First-principles data

Compound, Symmetry, System, Method, Remark, Result, measured
TaSe₂, -, "neutral selenium monovacancy in a sheet, 36 atoms/cell", GGA-PBE, -, height between the outermost atoms 3.696 Å; mean outward shift of the defect site's first shell of neighbours 0.460 Å; largest shift of a host atom 0.492 Å, -
alpha-CuInSe₂, -, -, HSE06+D3(BJ), "doubtful: differences from other cells or methods may come from unequal k-meshes, smearings or other settings", calculated band gap 0.67 eV, band gap = 1.06 eV (0 K)
orthorhombic ordered PdGe₀.₅Si₀.₅, #31, -, GGA-PBE, -, formation energy -0.49 eV per atom, -
orthorhombic Y₂Ni₂Ge(1 0 0) slab, #71, slab thickness = 4.1 Å, r2SCAN+rVV10, -, work function 3.31 eV, -